First-principles data

1. CsCl-type FeSi: r²SCAN mass density 6.87 g/cm³, cohesive energy 4.94 eV atom⁻¹, DOS(EF) 0.129 per eV per atom; vs lab value: FeSi (cubic, P213): density 6.1 g/cm³ (298 K)